Simulation summary

Formula, Case, Theory, Remark, Metal polar displacement along the M–O chain axis [angstrom]
"TaOBrI monolayer adopting the NbOI2 structure, bridging Br and I alternating, metals dimerized across Br", structure relaxed starting from a polar configuration, DFT (r2SCAN), the same calculation in r2SCAN+rVV10 missed its lab check; it has no polar well, 0.000
"TaOClBr monolayer adopting the NbOI2 structure, bridging Cl and Br alternating, metals dimerized across Cl", structure relaxed starting from a polar configuration, DFT (LDA), the same calculation in r2SCAN+rVV10 missed its lab check; it has no polar well, 0.000